Computed values

## amorphous indium gallium zinc oxide (In:Ga:Zn = 1:3:2 in atomic ratio) with interstitial hydrogen, averaged over sites, EF = CBM, ½H2 reference
HISS results
remark: a learned potential made the glass; not checked against measurements
formation energy of the defect in the +1 charge state: 0.05 eV
formation energy E_f of the -1 charge state (-1 state restricted to the hydride): 0.56 eV

## bare Ru(0001) versus amorphous HfO2 with 6.7 OH per nm², initial uptake of tetrakis(dimethylamido)hafnium after the inhibitor butylamine (100 Pa; a full layer wherever it stays), precursor at 10 Pa
transition-state theory on rev-vdW-DF2//r2SCAN+rVV10 (no better than guessing on published processes) results
remark: this method missed its lab check on sticking probabilities; first steps on ideal surfaces, not a film's selectivity; one patch of a glass that a learned potential made; this approach missed its lab check on selectivity; uptake on Ru(0001) may be too high
log10[uptake rate on Ru(0001) / uptake rate on HfO2] at 150 °C: -13.0

## wurtzite ZnO with Ca on 8.33% of the cation sites, (0001) film at -3% biaxial strain, one quasi-random Zn44Ca4O48 cell
LDA results
remark: not checked against measurements
static dielectric constant perpendicular to c at fixed strain: 8.74
c-axis static dielectric constant, strain-clamped: 9.32

## HfZrO4 (Cmmm), Fe on Hf's site
HSE06 results
remark: less sure for a partly filled d or f shell; the host's gap may be too narrow; this method missed its lab check
charge-state transition level (2-/1-) referenced to the VBM: 3.05 eV
charge-state transition level (2-/1-) under the CBM: 2.27 eV

## single Si_ad on TiN(111) + 1 ML O (adlayer at the next N lattice positions)
r2SCAN+rVV10 results
remark: an idealized termination
d_min(adatom–O) at the saddle point of the lowest-energy hopping path: 1.76 angstrom
elevation above the unadsorbed surface's outermost atom at the activated state of the easiest hop: 1.33 angstrom
q_Bader at the saddle point of the easiest hop: 1.68 e
magnitude of the adatom's Hirshfeld spin moment at the transition state of the lowest-barrier hop: 0.00 Bohr magnetons

## amorphous MoO3 with an OH density of 4.1 nm⁻², as a model of native Mo oxide, reaction O-[C3H9Si]* + HfCl4 → O-HfCl3* + [C3H9Si]Cl at a full inhibitor layer of (dimethylamino)trimethylsilane (bound by SiMe3(NMe2) + H* → SiC3H9* + C2H7N; 2.7 per nm²), less one molecule per cell,, in-plane cell area 1.46 nm², pressure of the gas 10 Pa
transition-state theory on rev-vdW-DF2//r2SCAN+rVV10 results
remark: not checked against measurements; one patch of a glass that a learned potential made; with estimated vibrations
log10 of net reaction events per site per second at 150 °C, disregarding competing reactions: -9.1
log10 of net reaction events per site per second at 250 °C, disregarding competing reactions: -7.4
log10 of net reaction events per site per second at 350 °C, disregarding competing reactions: -6.2

## splitting of AlH(CH3)2I* into AlH(CH3)I* and CH3* on the Al3Ti(110) surface with aluminum as the outermost layer
r2SCAN+rVV10//rev-vdW-DF2 results
remark: this method puts whole depositions too far uphill; a bond is so stretched that an adsorbate may be little more than its pieces
ΔEr (each adsorbed species calculated separately): -0.02 eV

## Sn(tBu)(NMe2)3 adsorbed on hydroxylated α-Al2O3(0001), with 15.3 bridging OH per nm², not dissociated, surface concentration 0.73E14 cm-2
ωB97M-V//r2SCAN+rVV10 results
remark: not checked against measurements
adsorption energy (negative if bound): -1.16 eV

## a shorted capacitor of monoclinic (P21/c) ZrO2 (001) between W(110) electrodes, 8 cation planes thick, clamped to the polar phase's lattice, twofold axis a along the polar phase's long axis, bcc W strained to fit the film, abrupt single-domain model
r2SCAN+rVV10 results
remark: not checked against measurements
magnitude of the out-of-plane electric field in the film: 0.0 MV/cm

## COH(a) → OH(a) + C(a) on the cobalt (0001) surface
harmonic transition-state theory on optB88-vdW//rev-vdW-DF2 results
remark: the same calculation in rev-vdW-DF2 missed its lab check on barriers
log10 of the rate constant of the forward reaction in s⁻¹ at 200 °C: -3.1
log10 of the rate constant of the forward reaction in s⁻¹ at 300 °C: -0.4
log10 of the rate constant of the forward reaction in s⁻¹ at 400 °C: 1.5
log10 kb (s⁻¹ per site, unit coverages) at 300 °C: -0.2

## amorphous InGaZnO4 generated with a cooling rate of 3 K/ps, O atom (bonded to 2 In, 1 Ga and 1 Zn; to 1 In, 1 Ga and 1 Zn without the defect; 3.56 Å from the defect) at interstitial H (charge +1; as a hydroxyl; nearest metals Zn at 2.5 Å, Zn at 2.6 Å, In at 2.7 Å, Zn at 2.9 Å and Zn at 3.0 Å)
LAK on r2SCAN geometries results
remark: such values missed their lab check; a learned potential made the glass
electric quadrupole coupling constant C_Q of the O-17 nucleus: 1.74 MHz

## a-SiO2 with a surface OH coverage of 4.1 per nm², reaction O-H* + HfCl4 → O-HfCl3* + HCl at a full inhibitor layer of butyl(dimethylamino)dimethylsilane (bound by SiMe2(nBu)(NMe2) + H* → SiC6H15* + C2H7N; 2.1 per nm²), 1.45 nm² periodic slab model
HSE06-D3(BJ)//r2SCAN+rVV10 results
remark: not checked against measurements; one patch of a glass that a learned potential made; the slab has a lower form
reaction energy with the products still adsorbed, referenced to the separated reactants: -0.19 eV

## a parallel bilayer of WS2 sliding from AbA BcB to AbA CaC stacking, at +1% biaxial strain, sites lettered from the bottom, anions in capitals
rev-vdW-DF2 results
remark: not checked against measurements; sensitive to the choice of valence shells
shear-type domain boundary energy (Frenkel-Kontorova): 0.974 eV/nm
line energy of a tensile domain wall in the Frenkel-Kontorova model: 1.549 eV/nm
tensile domain wall width (Frenkel-Kontorova model): 6.44 nm

## β-silicon nitride (#176), H in an interstitial position, total magnetic moment 0 μB for q = +1 and 1 μB for q = 0, metastable configuration at q = 0
r²SCAN results
remark: one charge is never the lowest (negative U); from an extrapolated curve; such barriers missed their lab check, and real ones can be far lower
classical e⁻ capture barrier (CCD curve crossing, q_initial = +1): 0.15 eV
Marcus-theory energy barrier to electron capture, initial charge +1: 0.20 eV
hole capture barrier from Marcus theory (initial charge state 0): 1.56 eV

## 2H-WSe2 (P63/mmc) with Nb on 4.17% of the W sites (6.7×10²⁰ cm⁻³), bulk layered crystal, periodic array of neutral dopants, at the undoped r2SCAN+rVV10 lattice, no spin-orbit coupling
TASK on r2SCAN+rVV10 geometries results
remark: the same calculation in HSE06 missed its lab check
theoretical Eg(doped) − Eg(undoped), taken between host-like band edges: -0.047 eV

## clean surface of amorphous HfO2, etch step *OH + *OH → *O + H2O(g) (H2O forming from OH and a neighbouring OH; once the site has reacted with 2 HBr), in-plane supercell area: 1.19 nm2
ωB97M-V//r2SCAN+rVV10 results
remark: not checked against measurements; one patch of a glass that a learned potential made; the initial surface may have a lower form
ΔE_rxn including desorption of the products: 1.78 eV
ΔEr for forming the adsorbed products, before they desorb: 0.63 eV

## Si(110) with H termination away from the reaction site, reaction SiH2CH3* → SiH* + CH4(g) (elimination from an adsorbed fragment; the group's CH3 leaves with one of its own H atoms) at two bonded surface atoms (Ge-SiH2CH3 and Ge-H), 1.25 nm² simulation cell
rev-vdW-DF2//r2SCAN+rVV10 results
remark: not checked against measurements
overall reaction energy, products separated: 1.63 eV
reaction energy, final state = products on the surface before desorption: 1.50 eV
desorption energy of the gas-phase product: 0.13 eV

## [Hf(H3SiO4)(OH)(H2O)5]2+ (solvent: water), pentagonal bipyramidal, singlet, ligand bound by 1 O, protonated at O ×3; ligand, in any protonation state: silicate
ωB97M-V/SMD//B3LYP-D4 with 12 explicit outer waters results
net intrinsic atomic orbital charge of the outer-sphere water molecules: 0.77 e

## gaseous SiHEt2, name: diethylhydridosilicon
binary-encounter-Bethe (BEB) theory on Hartree-Fock orbitals with an ωB97M-V threshold results
remark: not checked against measurements
total electron-impact ionization cross section Q_ion(8 eV): 0.133 Å²
total electron-impact ionization cross section Q_ion(10 eV): 0.534 Å²
total electron-impact ionization cross section Q_ion(12 eV): 0.979 Å²
total electron-impact ionization cross section Q_ion(15 eV): 2.34 Å²
total electron-impact ionization cross section Q_ion(20 eV): 5.73 Å²
total electron-impact ionization cross section Q_ion(30 eV): 10.6 Å²

## gaseous TaH2, name: tantalum dihydride
ωB97X-D3(BJ) results
remark: a ground state's spin is unsure
ω_harm (mode 1 of 3, numbered by increasing wavenumber): 596 1/cm
ω_harm (mode 2 of 3, numbered by increasing wavenumber): 1773 1/cm
ω_harm (mode 3 of 3, numbered by increasing wavenumber): 1797 1/cm

## an isolated pair of neutral Na and Zr atoms, lowest electronic state found, relative to the separate atoms
scalar-relativistic LDA results
remark: not checked against measurements
V(r = 1.1 Å): 54.88 eV
V(r = 1.2 Å): 37.51 eV
V(r = 1.3 Å): 25.30 eV
V(r = 1.4 Å): 16.97 eV
V(r = 1.5 Å): 11.22 eV
V(r = 1.6 Å): 7.418 eV

## fcc rhodium, substitutional Co dopant
r²SCAN results
remark: the same calculation in PBEsol missed its lab check
isotropic elastic dipole (positive for lattice expansion): -3.2 eV

## NH2 adsorbed on the nitrogen-terminated (10-11) face of epsilon-phase TaN
rev-vdW-DF2 results
sum of net atomic Bader charges over the adsorbate: -0.55 e
work function shift on adsorption at 1 adsorbate per 1.12 nm²: -0.27 eV
harmonic ν_max of the adsorbate: 3444 1/cm

## gas-phase dissociation IrCp(C2Me2)(CO) → IrCp(CO) + MeC≡CMe, C2Me2: 2-butyne
PBE0-D3(BJ)//ωB97X-D3(BJ) results
remark: not checked against measurements; a ground state's spin is unsure
BDE at 0 K: 2.63 eV